{"formula": "La2Ni3RuGe4", "sg": "P-4m2", "xc": "r2SCAN meta-GGA", "Ru quadrupolar coupling magnitude [MHz]": 19.1, "Ru NQR frequency ν_NQR (highest line) [MHz]": 5.74}